Si-site Al (site 3 of 3) in GeSi<sub>5</sub>Sn<sub>4</sub> (I-4m2) (on 1 of 15 sublattice sites) was studied in r²SCAN, where its substitution energy E<sub>sub</sub> equals 0.2 eV.

A neutral Nb-on-Ti antisite defect in CNbSnTi (P-3m1) (supercell size: 32 atoms) was studied in HSE, where its density of states N(E) averaged over approximately E<sub>F</sub> ± 0.4 eV equals 0.410 states/eV per atom.

The (010) surface of IrPtGe2 (P21/m) (7.4 Å film) was studied in BLYP, where its vacuum work function equals 4.4 eV.

NbSe3 (P21/m) was studied in rev-vdW-DF2, where its formation energy per atom equals -0.7 eV per atom.

A neutral interstitial N atom in BLaPtRh<sub>2</sub> (P4/mmm) (supercell size: 30 atoms) was studied in optB88-vdW, where its density of states N(E) averaged over approximately E<sub>F</sub> ± 0.4 eV equals 0.295 states/eV per atom.

Within vdW-DF2, Ta substituting for Nb in D022 NbPd3 (I4/mmm) (1 in 9) (remark: doubtful: it includes the strain energy of another functional's geometry) is found to have a substitution energy E<sub>sub</sub> of -0.1 eV.

W-site Fe in α-tungsten trioxide (P4/nmm) (with 25% iron) was studied in GGA-PBEsol, where its net spin magnetization integrated over the cell equals 4 Bohr magnetons and its maximum local spin moment equals 1.833 Bohr magnetons.

F-site O (site 3 of 3) in BaF<sub>5</sub>ISn<sub>2</sub> (Pmma) (on 1 of 20 sublattice sites) was studied in r²SCAN (remark: doubtful), where its net spin magnetization integrated over the cell equals 1 Bohr magnetons.